Calculated properties

When interstitial O in cristobalite-like germanium diselenide (space group I-42d) (at the chemical-potential limit giving the lowest formation energy, Δμ(O) = -2.4 eV (elemental reference)) is calculated with r2SCAN+rVV10 with HSE06 band edges (remark: a lower state may be missing; the defect may not keep this charge in a larger cell; not checked against measurements), the E_form at the VBM (q = +3) is 1.64 eV.